harmonic transition-state theory on rev-vdW-DF2 predicts that MoCl4(a) → MoCl3(a) + Cl(a) on the Mo(321) surface with a preadsorbed chlorine density of 7.2 atoms/nm² (1.11 nm² cell) (remark: this method missed its lab check on clean surfaces' barriers; the saddle has no imaginary mode on a rigid slab; the layer rearranges into a higher form than its reference, and a lower one may exist; the saddle is mainly another motion than the bond's breaking; may be too fast, as any rise to the separated fragments isn't counted) has a log10 of the unblocked reaction probability per gas-surface encounter at 300 °C (no blocking by the layer) of 0.0.
LAK with a full core hole on r²SCAN geometries gives an O atom (neighbours Ga at 1.80 Å (which has 4 O), Ga at 1.87 Å (4 O), Ga at 2.13 Å (6 O)) in amorphous Ga2O3 (defect-free, quenched sample 8, 1 eV broadening, energy scale calibrated to ZnO's measured peak) (remark: not checked against measurements; a learned potential made the glass) an O K-edge σ_abs at peak 1 of 2 of 0.83 Mb and a σ_abs at O K-edge peak 2 of 2 of 0.97 Mb.